{"compound": "tilasite (CaMg(AsO₄)F)", "system": "O-site N, site 8f at 0.11 0.22 0.62", "method": "r2SCAN with HSE06 band edges", "transition level above valence band (0/-1) [eV]": 2.93, "transition level below conduction band (0/-1) [eV]": 3.39}
{"compound": "Ba2HfTiO6", "space_group": "P4mm", "system": "interstitial H", "method": "HSE06", "remark": "further charges may be stable", "transition level above valence band (+1/0) [eV]": 3.37, "transition level below conduction band (+1/0) [eV]": 0.68}